Calculated properties

Li2AgUCl8 (space group P-1) by r2SCAN+U => formation energy -1.69 eV/atom
BaMg5In2 (space group Immm) by DFT (r2SCAN) => formation energy -0.25 eV/atom
InThNS2 (space group P4/nmm) by DFT (r2SCAN) => formation energy -1.49 eV/atom
ordered NiGa0.2Al0.8 (space group P4/mmm) by DFT (r2SCAN) => formation energy -0.61 eV/atom
NaTl3F6 (space group Fm-3m) by DFT (r2SCAN) => formation energy -2.21 eV/atom
Sc2CoSn2 (space group C2/m) by DFT (r2SCAN) => formation energy -0.50 eV/atom
ordered Hf0.5Ti0.5Zn3 (space group P-6m2) by DFT (r2SCAN) => formation energy -0.21 eV/atom
LaMg8Ag4 (space group I4/mmm) by DFT (r2SCAN) => formation energy -0.19 eV/atom